First-principles data

formula; space group; case; method; remark; result
amorphous InGaZnO4 generated with a cooling rate of 3 K/ps; -; In atom (bonded to 5 O at 2.07 to 2.24 Å), sample 2, generated by quenching, no defect introduced; r²SCAN; "such values missed their lab check, which had only other elements; a learned potential made the glass"; "¹¹⁵In NQCC (C_Q) -200 MHz; EFG asymmetry parameter η 0.42"
bare W(110); -; "(cyclopentadienyl)trimethoxohafnium adsorbed on a full inhibitor layer of bis(dimethylamino)dimethylsilane (bound by SiMe2(NMe2)2 → SiC4H12N* + C2H6N*; 1.3 per nm²), less one molecule per cell,, 1.48 nm² cell"; r²SCAN+rVV10; -; "closest approach of the molecule's C to any surface W atom 2.24 Å; closest approach of the molecule's O to any surface W atom 2.10 Å; closest approach of the molecule's Hf to any surface W atom 2.93 Å; vertical distance of the precursor's Hf above the undisturbed layer's highest heavy atom -1.2 Å; adsorbate net charge from Bader analysis -1.13 e"
reaction chd* → cyclo[CH2CHCHCHCHCH]* + H* on Mo(110) precovered with 10.7 H per nm²; -; 1.12 nm² cell, chd: 1,3-cyclohexadiene; optB88-vdW//rev-vdW-DF2; "the same calculation in rev-vdW-DF2 missed its lab check on clean surfaces' barriers; any barrier to entering the layer is left out"; energy of the activated complex relative to the reactant in the gas phase -1.88 eV
the reaction cyclo[C(C(CH2)2)CH(O)CHC(CH)CHCH]* → cyclo[C(C(CH2)2)CH(O)CHC(C)CHCH]* + H* on Ru(0001); -; -; optB88-vdW//rev-vdW-DF2; not checked against measurements; reaction energy with each species adsorbed separately -0.22 eV
dehydrated amorphous SiO2 with strained, exposed Si sites and 1.4 free OH/nm²; -; "surface O atom (bonded to 2 Si, and to Hf of the adsorbate; 0.6 Å below the adsorbate-free surface's top heavy atom) beside intact adsorbed HfCp(NMe2)3, θ = 0.69 nm⁻²"; r²SCAN on r²SCAN+rVV10 geometries; "one small patch, and a learned potential made the glass; the surface is metastable, as it has a lower form; partly dissociated, with a bond stretched by over 18%"; "ground-state Bader charge of O -1.49 e; Bader charge on O in the core-hole state, including the charge of the hole -0.89 e"
clean β-Si3N4(0001) slab; -; "Si atom (in C3H9Si; bonded to 3 C, and to N of the surface) of the adsorbed product of the step SiMe3(NMe2) → SiMe3* + NMe2*, θ = 0.67 nm⁻²"; r²SCAN+rVV10; "the surface is metastable, as it has a lower form; the product may have lower forms"; "shortest Si–C bond length 1.86 Å; longest Si–C bond length 1.92 Å; adsorbate–substrate bond distance d(Si–N) 1.79 Å; height above the topmost non-hydrogen atom of the adsorbate-free surface 1.4 Å"
LuNiGa4; Cmcm; r2SCAN structure, axes a < c < b; r²SCAN + spin-orbit coupling; -; G/A (ballistic) across (111) 0.539 ×10¹⁵ S/m²
gas-phase reaction Si(CH3)3(OCH3) + C6H5OH → Si(CH3)3(OC6H5) + CH3OH; -; "second reactant: a molecular model of a phenolic hydroxyl; surface modeled: an oxidised carbon mask, or a resist"; PW6B95-D3(BJ)//ωB97X-D3(BJ); not checked against measurements; activation enthalpy at 298 K relative to the separated reactants on the singlet surface 113.9 kJ mol⁻¹
F-terminated m-HfO2(-111) (18.3 F nm⁻²); -; reaction Hf(hfac)2* + F* + Hhfac(g) → Hf(hfac)3* + HF(g) at a top Hf atom (originally bonded to already come out onto the surface, 6.3 Å from its site, and has 6 F), restructured surface, 1.31 nm² supercell; HSE06-D3(BJ)//r²SCAN+rVV10; "not checked against measurements; crowded by its periodic images; the surface has many rebuilt forms, and lower ones may exist; the surface is metastable, as it has a lower form"; reaction energy for uptake of the ligand 0.69 eV
gas-phase dissociation HNO3⁺ (in loosely held pieces) → HONO⁺ + O; -; parent molecule: nitric acid; ωB97M-V//ωB97X-D3(BJ); not checked against measurements; 0 K dissociation energy 2.73 eV
amorphous In-Ga-Zn oxide (In:Ga:Zn = 1:3:6); -; "In atom (bonded to 5 O; 2.65 Å from the defect) at interstitial H (charge +1; as a hydroxyl; nearest metals Ga at 2.4 Å, In at 2.6 Å, In at 2.6 Å, Zn at 2.7 Å and Zn at 2.9 Å)"; r²SCAN; "such values missed their lab check, which had only other elements; a learned potential made the glass"; "¹¹⁵In NQCC (C_Q) 252 MHz; EFG asymmetry parameter η 0.62"
NCCN(ads) on Rh(111); -; -; rev-vdW-DF2; this method missed its lab check; formation energy (gas-phase references: NH3, CH4, H2) 5.08 eV
wurtzite AlN with B on 25% of the cation sites, with the dopants filling whole columns along c; -; stress-free, Al36B12N48 cell, lowest unconstrained path found for polarization reversal in 48 formula units; r²SCAN+rVV10; not checked against measurements; activation barrier for ferroelectric switching 86.9 meV per formula unit
reaction Al(iPr-amd)(CH3)* → Al(CH3)* + iPr-amd* on Cu(111); -; iPr-amd: N,N'-diisopropylacetamidinate; r²SCAN+rVV10//rev-vdW-DF2; this method puts whole depositions too far uphill; reaction energy with each species adsorbed separately 0.95 eV
an isolated pair of neutral Li and Cs atoms; -; lowest electronic state found, relative to the separate atoms; scalar-relativistic MP2; "not checked against measurements; less sure, as one determinant describes the pair poorly"; "interaction energy ΔE_int at 2 Å 2.557 eV; interaction energy ΔE_int at 2.2 Å 1.626 eV; interaction energy ΔE_int at 2.4 Å 1.007 eV"
Pca2_1 HfO2 (001) slab in vacuum (6 cation layers); -; ε_biaxial = +1.5%, 1 OH⁻(ads) on P+ and 1 H⁺(ads) on P− per cell of area 27 Å², polar axis ∥ [001]; r²SCAN on r²SCAN+rVV10 geometries; "not checked against measurements; rough, as the bare film leaves this phase"; ΔE per surface charge pair added by H2O uptake, vs. the bare slab (negative if favorable) -0.832 eV